Calculated properties

## trigonal AgYSe2 in P-3m1
DFT (PBEsol) results
net spin moment: 0.00 Bohr magnetons per atom

## tetragonal cesium tetraiodocadmate in I-42d
r²SCAN+rVV10 results
net spin moment: 0.00 Bohr magnetons per atom

## orthorhombic KBa2CrTe5 in Cmcm
r²SCAN+rVV10 results
remark: the magnetic order is undecided
net spin moment: 0.32 Bohr magnetons per atom

## double perovskite Cs2NaScCl6 in Fm-3m
DFT (r2SCAN) results
net spin moment: 0.00 Bohr magnetons per atom

## rhombohedral LuSbO3 in R-3
DFT (PBE) results
net spin moment: 0.00 Bohr magnetons per atom

## tetragonal Th4UC5 in I4/m
DFT (r2SCAN) results
net spin moment: 0.08 Bohr magnetons per atom

## LuPaRh2 in P21/c
DFT (r2SCAN) results
net spin moment: 0.00 Bohr magnetons per atom

## tetragonal YAuTe2 in P-421m
r²SCAN+rVV10 results
net spin moment: 0.00 Bohr magnetons per atom

## orthorhombic CsTiVF6 in Imma
DFT (r2SCAN) results
net spin moment: 0.44 Bohr magnetons per atom

## Cr2O3Cl3 in Cc
r²SCAN+rVV10 results
net spin moment: 0.00 Bohr magnetons per atom

## hexagonal Hf6PoTe2 in P63/mcm
DFT (r2SCAN) results
net spin moment: 0.00 Bohr magnetons per atom

## Li6ZrWO8 in P2
DFT (r2SCAN) results
net spin moment: 0.00 Bohr magnetons per atom